First-principles data

Q: What does r2SCAN+rVV10 give for BaSn2TeSe2 (P-3m1)?
A: The volume per atom is 31.6 Å³/atom.

Q: What does r2SCAN+rVV10 give for ordered Sn0.5Ge0.5Te (R3m)?
A: The volume per atom is 29.6 Å³/atom.

Q: What does r2SCAN+rVV10 give for CsSn2I5 (C2/m)?
A: The volume per atom is 44.5 Å³/atom.

Q: What does r2SCAN give for Sr2FeCrAsO3 (P4/nmm)?
A: The volume per atom is 15.3 Å³/atom.